Calculated properties

[optB86b-vdW on r²SCAN geometries] cubic HfC (space group Fm-3m), substitutional Pt impurity at the Hf site (PtHf), rich limits from the elemental reference phases or the onset of spontaneous vacancy formation, neglecting secondary compound phases (remark: not checked against measurements): solution energy (Hf-rich, Pt from bulk Pt) = 4.41 eV, solution energy (C-rich, Pt from bulk Pt) = 2.99 eV
[HSE] monoclinic HfO2 (space group P2_1/c), complex formed by a substitutional Ca impurity at the Hf site and a substitutional S impurity at the O site (CaHf–SO), ground-state structure at each charge state q (remark: not checked against measurements): transition level above valence band (0/-2) = 2.75 eV, pressure coefficient of the transition level's height above the valence band (0/-2) = -14 meV/GPa, pressure coefficient of the transition level's depth below the conduction band (0/-2) = 15 meV/GPa
[HSE] cubic Sc2O3 (space group Ia-3), complex formed by a substitutional Ti impurity at the Sc site and a Sc vacancy (TiSc–VSc), at the energy minimum of the migration path (remark: a rival form or path lies close; not checked against measurements): relaxation volume (charge -2, Fermi level at the valence band top) = 2.3 Å³, relaxation volume (charge -2, Fermi level at the conduction band bottom) = -0.3 Å³
[HSE06 ΔSCF] SiO2 on Si(110), Si atom (bonded to 1 H at 1.60 Å, 1 O at 1.61 Å and 2 Si at 2.29 to 2.33 Å; bonded to the added H; 1.2 Å into the Si from the interface) at interstitial H (charge +1; 1.7 Å into the Si from the interface) in a stack (remark: atoms' shifts narrowly missed their lab check; one small model of the interface; the frozen core made Si's shifts 12% too large in test molecules): core-level Si 2p binding-energy shift (relative to the same atom without the defect) = 1.41 eV
[HSE06 ΔSCF on r²SCAN geometries] cubic BAs, complex formed by a substitutional Si impurity at the B site and a substitutional Si impurity at the B site (SiB–SiB), charge 0, atom: Si with 4 As at 2.28 to 2.49 Å and 1 Si at 2.53 Å, part of the defect (remark: such values missed their lab check; one k-point can split like atoms by about 0.3 eV; the frozen core may make Si's shifts 10 to 20% too large): core-level Si 2p binding-energy shift (relative to Si on B's site at charge +1) = -1.10 eV
[a mean-field microkinetic model on optB88-vdW//rev-vdW-DF2 (worse than guessing on published processes)] thermal ALD of MoSi2 on Si-terminated tetragonal MoSi2(112) from Mo(N(CH3)2)4, then Si2Cl6, then H2, doses: 10 Pa for 2 s then 100 Pa for 10 s then 100 Pa for 10 s, with 5 s purges (remark: this model missed its lab check; growth from the precursor alone may be false; the model has no sink for the precursor's carbon, so any that stays limits growth; unlimited, CVD-like growth from an endless supply of gas, off the film's composition, with solid Mo2C favoured): net Mo growth per cycle (200 °C) = 1.7 atoms/nm², net Mo growth per cycle (300 °C) = 100 atoms/nm², net Si growth per cycle (300 °C) = 0.011 atoms/nm², net Mo growth per cycle (400 °C) = 6000 atoms/nm², net Si growth per cycle (400 °C) = 0.73 atoms/nm²
[GGA-PBEsol] fully passivated Ge(100)-2×1 with one SH on each dimer atom along one side of the row and one H on each along the other, band of the Mo-S stretch of S bonded to Ge and Mo (one mode per cell) at the reacting site after the step S-H* + MoO2Cl2 → S-MoO2Cl* + HCl, 1.3 nm² per periodic cell (remark: the product may have lower forms): mean length of the stretching bonds = 2.257 Å
[ωB97M-V/SMD//B3LYP-D4] TS of H3O⁺-assisted aqueous acid hydrolysis of the Sn–O bond in the Sn(OH)2F–OSn(OH)3 cluster model of SnO2, 3 further explicit waters, etchant at 1 mol/L, hydrolysis; at this point: Sn-O breaks: Sn-O Wiberg bond order (bond to the leaving group) = 0.07
[r²SCAN] TaC (space group Fm-3m), free-standing 1.74 nm thick (110) film, 11 atomic layers, 300 K, current along [1-10] (remark: not checked against measurements): ballistic conductance per width (Fermi level shifted by -0.2 eV) = 15.6 G₀/nm, ballistic conductance per width (Fermi level shifted by -0.1 eV) = 15.7 G₀/nm, ballistic conductance per width (Fermi level shifted by +0.1 eV) = 15.3 G₀/nm, ballistic conductance per width (Fermi level shifted by +0.2 eV) = 14.4 G₀/nm
[harmonic transition-state theory on rev-vdW-DF2] reaction Co(iPr-amd)2* → Co(CH3CH(CH3)NC(CH3)NC(CH3)CH3)(iPr-amd)* + H* on Co/Si-terminated CoSi(100) precovered with 3.8 I per nm², 1.56 nm² cell, iPr-amd: N,N'-diisopropylacetamidinate (remark: this method missed its lab check on clean surfaces' barriers; the program warned about an electronic state; the search may have missed a lower arrangement of the layer; may be too fast, as any rise to the separated fragments isn't counted): log10 of the forward rate constant in s⁻¹ (200 °C) = 4.2, log10 of the forward rate constant in s⁻¹ (300 °C) = 5.5, log10 of the forward rate constant in s⁻¹ (400 °C) = 6.5
[r²SCAN with half a core hole] amorphous indium gallium oxide with an atomic In:Ga ratio of 1:1, O atom (neighbours Ga at 1.87 Å (which has 5 O), In at 2.09 Å (5 O), In at 2.12 Å (5 O); 2.28 Å from the defect) at an O vacancy (charge +2; the missing O was bonded to 2 In and 2 Ga; nearest metals Ga at 2.0 Å, Ga at 2.1 Å, In at 2.4 Å, In at 2.5 Å and Ga at 3.2 Å) (remark: such values missed their lab check; a learned potential made the glass): shift of the onset of the O K-edge absorption (relative to the same atom without the defect) = 0.34 eV, shift of the centroid of the O K-edge absorption (relative to the same atom without the defect) = -0.12 eV
[r²SCAN+rVV10 with HSE06 band edges + a hydrogenic model with r²SCAN's band mass] cubic Al4Sb3As (space group P-43m), substitutional Si impurity at the Al site (SiAl), ordered alloy (remark: spin-orbit coupling matters here, and is left out; this method missed its lab check): transition level above valence band (+1/0) = 1.40 eV, transition level below conduction band (+1/0) = 0.02 eV
[r²SCAN molecular dynamics] molybdenum (110) (clean starting surface, added sulfur coverage 7.2 nm⁻²), recoil ejection of S from the surface, individual trajectory of sulfur recoiling perpendicularly outward from 0.01 Å below the slab's highest atom, initial kinetic energy 6.345 eV, 4 S–Mo bonds to the surface, 0 K, 0.84 nm² cell: greatest force pulling the S back = 4.14 eV/Å, rise of the S at the greatest force = 0.70 Å, angle of its flight from the normal (as the S comes clear) = 5 degrees, kinetic energy of its lateral motion (as the S comes clear) = 0.00 eV, kinetic energy of the slab (as the S comes clear) = 0.18 eV, largest displacement in the slab (as the S comes clear) = 0.18 Å
[HSE] α-Al2O3 (space group R-3c), Cl on O's site next to Si on Al's site, charge +1, spin 1/2, about C1 symmetry, nucleus: Al with 5 O at 1.78 to 2.01 Å and 1 Cl at 2.12 Å, 4.1 Å from the atom with the most spin (remark: this charge is never the stable one; the isotropic part lacks core polarization): principal ²⁷Al hyperfine value (smallest in size) = 18.5 MHz, principal ²⁷Al hyperfine value (middle in size) = 18.8 MHz, principal ²⁷Al hyperfine value (largest in size) = 23.2 MHz
[DD-RSH-CAM] orthorhombic SrBi2Ta2O9 (space group Cmc2_1), substitutional C impurity at the O site (CO), at the 8b Wyckoff position with 1 Ta nearest neighbours, average distance 1.89 Å (remark: an unsure finite-size correction): transition level above valence band (+6/-2) = 3.60 eV, transition level below conduction band (+6/-2) = 0.83 eV
[B2GP-PLYP-D3(BJ)//ωB97X-D3(BJ)] gas-phase dissociation CoCp(NCMe) → Co(NCMe) + Cp, NCMe: acetonitrile (remark: not checked against measurements; a ground state's spin is unsure; spin-contaminated): bond dissociation energy at 0 K = 3.30 eV
[collision-limit rate theory on PW6B95-D3(BJ)//ωB97X-D3(BJ)] the gas-phase ligand exchange ScCp2Cl + AlCl3 → ScCpCl2 + AlCpCl2 (remark: not checked against measurements; no saddle was found, and the real rate may be far lower; the pair may be trapped as a complex): log10 of an upper bound on the rate constant in cm³ molecule⁻¹ s⁻¹ (100 °C, high-pressure limit) = -14.5, log10 of an upper bound on the rate constant in cm³ molecule⁻¹ s⁻¹ (200 °C, high-pressure limit) = -13.1, log10 of an upper bound on the rate constant in cm³ molecule⁻¹ s⁻¹ (300 °C, high-pressure limit) = -12.2, log10 of an upper bound on the rate constant in cm³ molecule⁻¹ s⁻¹ (400 °C, high-pressure limit) = -11.5
[LAK on r²SCAN+rVV10 geometries] 2H-MoSe2 (P63/mmc) with Hf on 4.17% of the Mo sites (6.7×10²⁰ cm⁻³), bulk layered crystal, periodic array of neutral dopants, at the undoped r2SCAN+rVV10 lattice, no spin-orbit coupling (remark: the same calculation in HSE06 missed its lab check; its carriers are neither clearly free nor bound): calculated change in the band gap on doping (between the host-like band edges) = -0.072 eV
[LAK on r²SCAN geometries] amorphous indium zinc oxide with an atomic In:Zn ratio of 5:1, O atom (bonded to 1 In and 2 Zn; 3.80 Å from the defect) at an O vacancy holding one H (charge -1; as H on metal; the missing O was bonded to 4 In; nearest metals In at 1.9 Å, In at 2.0 Å, In at 2.3 Å, In at 2.9 Å and Zn at 3.7 Å) (remark: such values missed their lab check; a learned potential made the glass; it may ionize in a larger cell; metals trap two of the electrons, and in HSE06 such forms are almost never as stable as charge +1; the sign means little, as η is near 1): quadrupole coupling C_Q of ¹⁷O = -3.09 MHz
[ωB97X-D3(BJ)] gas-phase protolysis TaH2(NH2)Cp2 + NH3 → TaH(NH2)2Cp2 + H2: activation entropy at 298 K and 1 bar (from separated reactants, singlet path) = -145.0 J/(mol K), zero-point contribution to the activation enthalpy (from separated reactants, singlet path) = -8.0 kJ/mol
[HSE06 ΔSCF on r²SCAN+rVV10 geometries] amorphous SiO2 with 4.1 OH per nm², F atom (in F3Nb; bonded to Nb; one of 3 alike) of the adsorbed product of the step O-H* + O-NbF4* → (O)2NbF3* + HF (earlier: NbF5 monomer binds at O-H and loses F as HF), coverage 0.69 per nm² (remark: its lab check passed, but had no case like this; one small patch, and a learned potential made the glass; the surface is metastable, as it has a lower form; the product may have lower forms): core-level F 1s binding energy (from the vacuum level of the adsorbate-free surface, calibrated to one measured line) = 691.08 eV
[r²SCAN] F segregated at the Σ5 (310)[001] symmetric tilt grain boundary in fcc Au, most stable solute configuration, Γ = 1/0.54 atoms/nm²: shortest F-Au distance from the solute = 2.24 Å, Bader charge of the F solute = -0.69 e, Voronoi volume of the F solute = 17.0 Å³
[LAK on r²SCAN geometries] amorphous phase of In-Ga-Zn-O with 10:1:1 cation stoichiometry, Zn atom (bonded to 4 O; 3.64 Å from the defect) at interstitial H (charge -1; as H on metal; nearest metals In at 1.9 Å, In at 2.0 Å, Zn at 2.5 Å, In at 3.0 Å and In at 3.6 Å) (remark: such values missed their lab check; a learned potential made the glass; usually not the lowest form at this charge): quadrupole coupling C_Q of ⁶⁷Zn = 22.0 MHz
[r²SCAN+rVV10] Mg/Ge co-doped zinc-blende GaN (8.33% Mg and 8.33% Ge, as fractions of cation sites), fully relaxed Ga40Mg4Ge4N48 supercell, one special quasi-random structure (remark: not checked against measurements): lattice constant a = 4.499 Å